Simulation summary

r²SCAN with HSE06 band edges predicts that a substitutional Er impurity at the C site in 4H-SiC (on the 2a site with 4 Si neighbours at a mean 1.89 Å, with chemical potentials relative to the elements of 0 eV for Er and 0 eV for C) (remark: an unsure finite-size correction; not converged with the cell's size; the guest's 4f shell is frozen; not checked against measurements) has a formation energy with Fermi level at valence band top (charge +5) of 4.04 eV.

r²SCAN with HSE06 band edges predicts that a Ni interstitial in m-ZrO₂ (in the growth that favours it most, with chemical potentials relative to the elements of 0 eV for Ni) (remark: a lower state may be missing; not checked against measurements) has a formation energy with Fermi level at valence band top (charge +3) of -4.63 eV, a formation energy with Fermi level at valence band top (charge +2) of -3.84 eV, a formation energy with Fermi level at valence band top (charge +1) of -1.04 eV, a formation energy with Fermi level at valence band top (charge 0) of 2.79 eV and a formation energy with Fermi level in mid gap of 1.37 eV.

r²SCAN with HSE06 band edges + a polaron self-interaction correction gives a substitutional B impurity at the Zr site in HfZrO₄ (space group P2₁, #4) (an ordered alloy, with chemical potentials relative to the elements of 0 eV for B and 0 eV for Zr) (remark: not checked against measurements) a formation energy with Fermi level at valence band top (charge 0) of 7.31 eV.

r²SCAN with HSE06 band edges gives a substitutional Ru impurity at the Hf site in polar orthorhombic HfO₂ (space group Pca2₁, #29) (in the growth that favours it most, with chemical potentials relative to the elements of 0 eV for Ru and -7.76 eV for Hf) (remark: not checked against measurements) a formation energy with Fermi level at valence band top (charge -3) of 13.09 eV, a formation energy with Fermi level at valence band top (charge -4) of 17.58 eV and a formation energy with Fermi level in mid gap of 1.35 eV.